Computed values

[r2SCAN] HfO2–TiO2–ZrO2 glass (52 mol% HfO2, 26 mol% TiO2, 22 mol% ZrO2) (remark: a learned potential made the glass): static dielectric constant ε_0 = 22.6
[r2SCAN+D3] Ge24Si6Sb22Te48 glass (at.%) (remark: a learned potential made the glass): per-atom formation energy = 0.0469 eV/atom
[r2SCAN with HSE06's shift] amorphous Al64Ca27Si9 oxide (remark: a learned potential made the glass): calculated Tauc optical gap = 5.62 eV, n(633 nm) = 1.657
[r2SCAN+D3] amorphous Ge30Si10S37.2Se22.8 (remark: a learned potential made the glass): calculated electronic band gap ignoring tail states = 2.01 eV
[r2SCAN] (SnO2)0.76(Ga2O3)0.094(In2O3)0.076(ZnO)0.07 glass (remark: a learned potential made the glass): static dielectric constant ε_0 = 13.5
[r2SCAN with HSE06's shift] (Al2O3)0.869(HfO2)0.131 glass (remark: a learned potential made the glass): calculated Tauc optical gap = 5.89 eV, n(633 nm) = 1.719
[r2SCAN+rVV10] Hf0.77Al0.12La0.11O1.28N0.4 glass (remark: a learned potential made the glass): volumetric mass density = 8.693 g/cm^3, elastic modulus = 153 GPa, average cation coordination number = 5.93, average nearest-neighbor bond length = 2.141 Å, energy of formation ΔE_f = -3.17 eV/atom
[r2SCAN with HSE06's shift] amorphous Sn72Mg28 oxide (remark: a learned potential made the glass): calculated Tauc optical gap = 2.68 eV, n(633 nm) = 1.968
[r2SCAN] (TiO2)0.686(Al2O3)0.143(GeO2)0.171 glass (remark: a learned potential made the glass): static dielectric constant ε_0 = 19.0
[r2SCAN] (HfO2)0.514(La2O3)0.215(Ta2O5)0.174(SiO2)0.097 glass (remark: a learned potential made the glass): static dielectric constant ε_0 = 18.6
[r2SCAN+rVV10] Ge21P15Te35Se29 glass (at.%) (remark: a learned potential made the glass): volumetric mass density = 4.646 g/cm^3, elastic modulus = 20.0 GPa, mean coordination number ⟨r⟩ = 2.60, average nearest-neighbor bond length = 2.486 Å, energy of formation ΔE_f = -0.00546 eV/atom
[r2SCAN+rVV10] Ge40Te35S25 glass (at.%) (remark: a learned potential made the glass): volumetric mass density = 4.588 g/cm^3, elastic modulus = 25.2 GPa, mean coordination number ⟨r⟩ = 2.79, average nearest-neighbor bond length = 2.499 Å, energy of formation ΔE_f = -0.0661 eV/atom
[r2SCAN with HSE06's shift] La2O3–Y2O3 glass (61 mol% La2O3, 39 mol% Y2O3) (remark: a learned potential made the glass): calculated Tauc optical gap = 5.05 eV, n(633 nm) = 2.038
[r2SCAN with HSE06's shift] amorphous As46Ge24S30 (remark: a learned potential made the glass; this method failed a lab check: Tauc gap, between like materials): calculated Tauc optical gap = 1.22 eV
[r2SCAN] (HfO2)0.488(Al2O3)0.22(TiO2)0.293 glass (remark: a learned potential made the glass): static dielectric constant ε_0 = 17.0
[r2SCAN] (SiO2)0.718(B2O3)0.16(Al2O3)0.064(Li2O)0.058 glass (remark: a learned potential made the glass): static dielectric constant ε_0 = 4.07
[r2SCAN with HSE06's shift] amorphous Mg27Sn25Zn25Al23 oxide (remark: a learned potential made the glass): n(633 nm) = 1.873
[r2SCAN+rVV10] amorphous Hf58Si42 oxide (remark: a learned potential made the glass): volumetric mass density = 6.282 g/cm^3, elastic modulus = 110 GPa, average cation coordination number = 5.21, average nearest-neighbor bond length = 1.943 Å, energy of formation ΔE_f = -3.36 eV/atom
[r2SCAN] amorphous Ta73Hf27 oxide (remark: a learned potential made the glass): static dielectric constant ε_0 = 20.6
[r2SCAN with HSE06's shift] amorphous Si59B24Zr17 oxide (remark: a learned potential made the glass): calculated Tauc optical gap = 6.04 eV, n(633 nm) = 1.591
[r2SCAN+rVV10] (HfO2)0.714(ZrO2)0.205(La2O3)0.081 glass (remark: a learned potential made the glass): volumetric mass density = 8.098 g/cm^3, elastic modulus = 134 GPa, average cation coordination number = 6.47, average nearest-neighbor bond length = 2.178 Å, energy of formation ΔE_f = -3.74 eV/atom
[r2SCAN+rVV10] amorphous In50Hf26Zr24 oxide (remark: a learned potential made the glass): volumetric mass density = 7.208 g/cm^3, elastic modulus = 119 GPa, average cation coordination number = 6.00, average nearest-neighbor bond length = 2.136 Å, energy of formation ΔE_f = -2.80 eV/atom
[r2SCAN with HSE06's shift] (SiO2)0.5(CaO)0.25(GeO2)0.25 glass (remark: a learned potential made the glass): calculated Tauc optical gap = 5.55 eV, n(633 nm) = 1.613
[r2SCAN with HSE06's shift] (HfO2)0.864(Y2O3)0.102(La2O3)0.034 glass (remark: a learned potential made the glass): calculated Tauc optical gap = 5.54 eV, n(633 nm) = 2.086